DFT results

compound & case & method & remark & result \\
\hline
SiGe etching by aqueous OH⁻ plus N(CH₃)₄⁺ (cluster Si(GeH₃)₂(OH)-GeH₃, Si-Ge bond broken) & microsolvated by 3 additional H2O, c(preassociated etchant) = 1 mol/L, associative path & ωB97M-V/C-PCM//B3LYP-D4 & this method missed its lab check & Gibbs free energy of the reactant complex relative to the separated reactants at 25 °C -24.5 kJ mol⁻¹; activation free energy from the separated reactants to the first transition state (Si–O bond formation) at 25 °C 20.0 kJ mol⁻¹; Gibbs free energy at 25 °C of adduct intermediate Int1 referenced to the infinitely separated reactants -16.0 kJ mol⁻¹; free energy of intermediate 2, with the bond cleaved and a new group on the centre, relative to the isolated reactants at 25 °C -44.4 kJ mol⁻¹; ΔG(separated reactants → H-transfer TS3) at 25 °C -27.2 kJ mol⁻¹; free energy of the product complex with respect to the isolated reactants at 25 °C -101.3 kJ mol⁻¹ \\
the aqueous oxidation of the Si-H bond of SiH(SiH3)2-H (a cluster model of silicon) by H2O2 & 6 further explicit waters, etchant at 1 mol/L, multistep oxidation & ωB97M-V/C-PCM//B3LYP-D4 & this method missed its lab check & Gibbs free energy of the reactant complex relative to the separated reactants at 25 °C 36.8 kJ mol⁻¹; activation free energy from the separated reactants to the first transition state (Si–O bond formation) at 25 °C 115.4 kJ mol⁻¹; Gibbs free energy change for forming the intermediate adduct from the separated reactants at 25 °C 101.1 kJ mol⁻¹; G(TS2) − G(separated reactants) for H–O bond making, Si–H and O–O bond breaking and H transfer at 25 °C 151.1 kJ mol⁻¹; free energy of the product complex with respect to the isolated reactants at 25 °C -380.0 kJ mol⁻¹ \\
the aqueous cleavage of the Si-N bond of Si(OSi(OH)3)(OH)2-NHSiH3 (a cluster model of nitride with silica on it) by HF & 3 further explicit waters, etchant at 1 mol/L, associative path & ωB97M-V/C-PCM//B3LYP-D4 & this method missed its lab check & Gibbs free energy of the reactant complex relative to the separated reactants at 25 °C 12.4 kJ mol⁻¹ \\
aqueous-phase Nb–O bond scission by HF + H₃O⁺ in the Nb₂O₅ model cluster NbO(OH)₂-ONbO(OH)₂ & extra explicit H2O: 3, etchant: 1 mol/L, preassociated, pathway: metal binds incoming ligand first & r2SCAN-D4/SMD//B3LYP-D4 & this method missed its lab check; a structure keeps a stray imaginary mode; includes the metal's uptake of water; the metal may hold too few waters; forms with a further bridge, which can be much lower, were left out & Gibbs free energy of the reactant complex relative to the separated reactants at 25 °C -38.3 kJ mol⁻¹ \\
Ti-N scission by HF₂⁻ at an oxidized Ti nitride surface (aqueous, cluster model Ti(OH)₃-NH₂) & 1 M etchant, 3 more waters treated explicitly, bond from the metal to the incoming group forms first & LC-ωPBE-D3(BJ)/SMD//B3LYP-D4 & this method missed its lab check; includes the metal's uptake of water; the metal may hold too few waters & Gibbs free energy of the reactant complex relative to the separated reactants at 25 °C -5.8 kJ mol⁻¹; G_rel of the 1st intermediate (intact bond, new metal-bound group other than H2O, T = 25 °C, referenced to separated reactants) -34.3 kJ mol⁻¹; Gibbs energy at 25 °C of the second transition state, where the titanium–fluorine bond forms, referenced to infinitely separated reactants -20.4 kJ mol⁻¹ \\
H₃O⁺-mediated acid hydrolysis of Si(OH)₃-F at the silicon–fluorine bond in aqueous media & microsolvated by 6 extra waters, 1 mol/L etchant, associative route & PBE0-D3(BJ)/SMD//B3LYP-D4 & this method missed its lab check; probably too high, as the hydronium must stay beside the bond & Gibbs free energy of the reactant complex relative to the separated reactants at 25 °C 13.1 kJ mol⁻¹; activation free energy from the separated reactants to the first transition state (Si–O bond formation) at 25 °C 50.8 kJ mol⁻¹; Gibbs free energy at 25 °C of adduct intermediate Int1 referenced to the infinitely separated reactants 36.5 kJ mol⁻¹; ΔG(separated reactants → adduct Int2) at 25 °C 50.7 kJ mol⁻¹; Gibbs free energy at 25 °C of the 3rd activated complex (Si-F bond scission plus 2 hydrogen transfers) minus that of the isolated reactants 72.6 kJ mol⁻¹; free energy of the product complex with respect to the isolated reactants at 25 °C 40.1 kJ mol⁻¹ \\
MoO₂(OH)–OMoO₂OH + H2O (aqueous Mo–O cleavage, MoO₃ cluster model) & extra explicit H2O: 4, medium: pure water, reaction: hydrolysis & ωB97M-V/SMD//B3LYP-D4 & this method missed its lab check; includes the metal's uptake of water; the metal may hold too few waters; forms with a further bridge, which can be much lower, were left out & Gibbs free energy of the reactant complex relative to the separated reactants at 25 °C -6.9 kJ mol⁻¹; Gibbs free energy of activation for Mo–O bond cleavage at 25 °C relative to the separated reactants 22.8 kJ mol⁻¹; free energy of the product complex with respect to the isolated reactants at 25 °C 10.2 kJ mol⁻¹ \\
the aqueous cleavage of the B-O bond of B(OH)2-OSi(OH)3 (a cluster model of borosilicate glass) by HF & 6 further explicit waters, etchant at 1 mol/L, associative path & ωB97M-V/SMD//B3LYP-D4 & this method missed its lab check & Gibbs free energy of the reactant complex relative to the separated reactants at 25 °C 9.5 kJ mol⁻¹; free energy of TS1 (B–F formation with H transfer) relative to the isolated reactants at 25 °C 40.0 kJ mol⁻¹; Gibbs free energy at 25 °C of adduct intermediate Int1 referenced to the infinitely separated reactants 11.5 kJ mol⁻¹; G_rel of the 2nd TS (H transfer, 25 °C, reference: reactants at infinite separation) 29.4 kJ mol⁻¹; ΔG(separated reactants → adduct Int2) at 25 °C 23.9 kJ mol⁻¹; Gibbs energy ΔG of the B–O bond-breaking transition state TS3 at 25 °C referenced to infinitely separated reactants 32.7 kJ mol⁻¹ \\